Computed values

Compound & Case & Functional & Remark & Result \\
\hline
Mn at the (11-24)[1-100] symmetric tilt grain boundary in hcp Ru & one solute atom per 0.65 nm² & DFT (r2SCAN) & not checked against measurements; the host has moments that may be an artifact & E_seg^FS (substitutional site in bulk Ru → most stable site on either fracture surface, negative = bound) -1.22 eV \\
Mn impurity at the Ru(0001)/Ti(0001) CSL interface & interfacial solute density of one atom per 1.01 nm², 16:13 surface cells in coincidence at 13.9°, titanium layer strained by 2.2% and 2.2% & DFT (r2SCAN) & not checked against measurements; an idealized interface, with no sites tried inside the Ti; the conductor would break within itself first & solute segregation energy from a bulk Ru substitutional site to the Ti fracture surface (negative = favourable) 0.41 eV \\